Simulation summary

formula & symmetry & case & functional & remark & E$_{vac}$ − E$_{VBM}$ [eV] \\
\hline
Bi2 S1 Se2 & - & neutral point defect V$_{\mathrm{Se}}$ (3-fold site) in a sheet, 35-atom cell & LDA & doubtful & 5.95 \\
CeY3S6 & P21/m & (010) surface, 3.9 Å film & PBEsol & - & 3.90 \\
(100)-oriented Al1 As3 In2 surface & C2 & 18.9 Å film & SOGGA & - & 4.96 \\
(010)-oriented Br3 Cl1 Pd1 Tl2 surface & Amm2 & 20.2 Å film & r2SCAN & - & 5.25 \\
Sn2PtS6 & C2/m & sheet, 2 layers & rev-vdW-DF2 & - & 6.45 \\
(11$\bar{2}$0)-oriented Br1 Cs1 F6 surface & R$\bar{3}$m & 14.4 Å film & PBEsol+D3 & - & 7.84 \\
(100)-oriented ordered AlP$_{0.8}$Sb$_{0.2}$ surface & I$\bar{4}$ & 13.3 Å film & PBEsol & - & 5.01 \\
(010)-oriented Cu2 Hg1 S1 Se3 Si1 surface & Cm & 8.0 Å film & LDA & - & 5.63 \\
Be1 S2 Zn1 & - & (010)-oriented film, about 7 Å thick ({110} on the underlying cubic axes), with Se for the outermost S & r2SCAN & - & 6.25 \\
(10$\bar{1}$1)-oriented Ag2 Li2 P2 Sr1 surface & R$\bar{3}$m & 11.0 Å film & PBEsol & - & 3.45 \\
(100)-oriented Mg1 Sb2 Sr2 surface & Cmc2$_{1}$ & 9.5 Å film & HSE06 & - & 3.94 \\
(010)-oriented Bi1 Sb1 Sn2 Te5 surface & Cm & 6.2 Å film & TM & - & 4.51 \\